{"compound": "Mg6Zn3Cd", "space_group": "Cm", "method": "r²SCAN", "density of states within about 0.4 eV of the Fermi level [states/eV per atom]": 0.298, "highest zone-centre vibration of the computed cell [cm⁻¹]": 299.8}
{"compound": "Ni-Ir-Co compound NiIrCo2", "space_group": "F222, #22", "method": "r²SCAN+rVV10", "density of states within about 0.4 eV of the Fermi level [states/eV per atom]": 0.783, "spin polarisation near the Fermi level [%]": -40.68, "largest spin moment on one atom [μB]": 2.043, "energy of mixing from IrCo and NiCo in the I41/amd structure [meV/atom]": -26.61}
{"compound": "Ni3PtSi8 (nickel platinum silicide)", "space_group": "Pm-3m, #221", "method": "HSE", "density of states within about 0.4 eV of the Fermi level [states/eV per atom]": 0.192, "energy of mixing from NiSi2 and PtSi2 in the Fm-3m structure [meV/atom]": 21.26}
{"compound": "La-Ta-Nb-Ir compound LaTaNbIr2", "space_group": "F222, #22", "method": "DFT-LDA", "density of states within about 0.4 eV of the Fermi level [states/eV per atom]": 0.657}
{"compound": "Au-Pd compound AuPd2", "space_group": "Fm-3m, #225", "method": "HSE12", "density of states within about 0.4 eV of the Fermi level [states/eV per atom]": 1.002, "highest zone-centre vibration of the computed cell [cm⁻¹]": 186.6}
{"compound": "TaW3Se4Te4", "space_group": "Pmm2, #25", "method": "DFT-LDA", "density of states within about 0.4 eV of the Fermi level [states/eV per atom]": 0.297}
{"compound": "Hf-Ti-Ir compound HfTi2Ir9", "space_group": "P-3m1, #164", "method": "WC", "density of states within about 0.4 eV of the Fermi level [states/eV per atom]": 0.716}
{"compound": "BaInO3 (barium indium oxide)", "space_group": "Pm-3m, #221", "method": "r²SCAN", "density of states within about 0.4 eV of the Fermi level [states/eV per atom]": 0.881}